First-principles data

Calculations on Al_Si (site 1 of 4) in GeSi2N4 (Pm) (1 out of 12) with r2SCAN (remark: doubtful: the moment doesn't fit the electron count, so bands are partly filled on this k-mesh) yield a total spin magnetic moment of the cell of 0.778 Bohr magnetons and a largest local spin magnetic moment μ_spin of 0.106 Bohr magnetons.

Calculations on neutral V_Zn in ZnMgSiO4 (I2_12_12_1) (28-atom host supercell) with LDA yield a total spin magnetic moment of the cell of 2 Bohr magnetons and a largest local spin magnetic moment μ_spin of 0.171 Bohr magnetons.

Calculations on Al_Zn in ordered Mg0.75Zn0.25O (Pm-3m) (1 out of 4) with PBEsol (remark: doubtful) yield a total spin magnetic moment of the cell of 0.335 Bohr magnetons and a largest local spin magnetic moment μ_spin of 0.018 Bohr magnetons.

Calculations on neutral V_Si in LuYSi2O7 (C2) (33-atom host supercell) with r2SCAN yield a total spin magnetic moment of the cell of 4 Bohr magnetons and a largest local spin magnetic moment μ_spin of 0.893 Bohr magnetons.

With PBE, we obtain for a neutral N vacancy (site 1 of 4) in ScAl5N6 (R3) (24-atom cell) (remark: doubtful) a total spin magnetic moment of the cell of 0.440 Bohr magnetons and a largest local spin magnetic moment μ_spin of 0.030 Bohr magnetons.

With PBEsol, we obtain for a neutral As vacancy (site 4 of 5) in In2Al3As5 (Cm) (30-atom cell) (remark: doubtful) a total spin magnetic moment of the cell of 0.094 Bohr magnetons and a largest local spin magnetic moment μ_spin of 0.012 Bohr magnetons.

With PBE, we obtain for N_O (site 2 of 3) in tantalum pentoxide (Cmmm) (with 20% nitrogen) (remark: doubtful: the moment doesn't fit the electron count, so bands are partly filled on this k-mesh) a total spin magnetic moment of the cell of 0.837 Bohr magnetons and a largest local spin magnetic moment μ_spin of 0.393 Bohr magnetons.

With PBEsol+U, we obtain for neutral V_Ti (site 1 of 2) in Ti3WO8 (Cmmm) (24-atom host supercell) a total spin magnetic moment of the cell of 0.001 Bohr magnetons and a largest local spin magnetic moment μ_spin of 0.000 Bohr magnetons.

With PBEsol, we obtain for neutral V_Ge in Zr3Ge3N8 (R3) (28-atom host supercell) a total spin magnetic moment of the cell of 2.001 Bohr magnetons and a largest local spin magnetic moment μ_spin of 0.328 Bohr magnetons.

With HSE06, we obtain for neutral V_P in B4SbP3 (P-43m) (32-atom host supercell) (remark: doubtful) a total spin magnetic moment of the cell of 0.500 Bohr magnetons and a largest local spin magnetic moment μ_spin of 0.047 Bohr magnetons.

Calculations on Ge_Al in AlBNP (P3m1) (1 out of 9) with LDA (remark: doubtful) yield a total spin magnetic moment of the cell of 0.000 Bohr magnetons and a largest local spin magnetic moment μ_spin of 0.000 Bohr magnetons.

Calculations on neutral V_B in Al3BN4 (Cmc2_1) (32-atom host supercell) with r2SCAN yield a total spin magnetic moment of the cell of 3 Bohr magnetons and a largest local spin magnetic moment μ_spin of 0.440 Bohr magnetons.

With SCAN, we obtain for a neutral H interstitial in LaYGeO5 (Pc) (32-atom cell) a total spin magnetic moment of the cell of 1 Bohr magnetons and a largest local spin magnetic moment μ_spin of 0.202 Bohr magnetons.

With PBEsol, we obtain for neutral Li_i in ordered Hf0.75Zr0.25O2 (Pmm2) (24-atom host supercell) (remark: doubtful) a total spin magnetic moment of the cell of 0.083 Bohr magnetons and a largest local spin magnetic moment μ_spin of 0.047 Bohr magnetons.

With HSE06@PBE, we obtain for As_Te in Cs3TeF (Pm-3m) (1 out of 7) a total spin magnetic moment of the cell of 1 Bohr magnetons and a largest local spin magnetic moment μ_spin of 0.249 Bohr magnetons.

With PBEsol, we obtain for Cd_Bi (site 2 of 2) in a sheet of GeBi2Te4 (1 out of 8) (remark: doubtful) a total spin magnetic moment of the cell of 0.277 Bohr magnetons and a largest local spin magnetic moment μ_spin of 0.020 Bohr magnetons.